Calculated properties

r²SCAN+SOC run on MgNiTh2N4 [Pmm2], +1.5% shear strain between [001] and [100] finished: computed band-gap energy = 0.0 eV
revPBE0 run on MgGeS2 [R-3m] finished: computed band-gap energy = 2.2 eV
evGW@r²SCAN run on monoclinic RbK3Zn2As2H2 [Pm] finished: computed band-gap energy = 3.2 eV
HSE12 run on rhombohedral Hg7Se6Te [R3m], 2 GPa finished: computed band-gap energy = 0.0 eV
DFT-HSE06 run on tetragonal Y2LuAlO [P4/mmm], 10 GPa finished: computed band-gap energy = 0.0 eV
r²SCAN0 run on HfNb2WO10 [P4mm] finished: computed band-gap energy = 4.1 eV
HISS run on tetragonal RuCu8 [I4/mmm] finished: computed band-gap energy = 0.0 eV
DFT-HSE06 run on Pt5Au [P4/mmm], at 10 GPa finished: computed band-gap energy = 0.0 eV
DFT-PBEsol run on trigonal B2Al2P3As [P3m1] finished: computed band-gap energy = 0.4 eV
WC run on tetragonal HfZrCu [I4mm] finished: computed band-gap energy = 0.0 eV
DFT-PBEsol run on orthorhombic LaLu3O6 [Pmn21] finished: computed band-gap energy = 2.3 eV
DFT-HSE06 run on tetragonal Nb2VRh [P4/mmm], under biaxial strain of +3% in the (001) plane finished: computed band-gap energy = 0.0 eV
r²SCAN+SOC run on monoclinic Rb2SnMg2Te4 [C2/m] finished: computed band-gap energy = 1.3 eV
DFT-HSE06 run on SrAl2Te4 [I422], -0.75% biaxial strain in the (001) plane finished: computed band-gap energy = 2.2 eV
HSE06+D3(BJ) run on trigonal Hf2SnSSe5 [P3m1] finished: computed band-gap energy = 1.0 eV
DFT-HSE06 run on trigonal Th2N2Se [P-3m1] finished: computed band-gap energy = 2.3 eV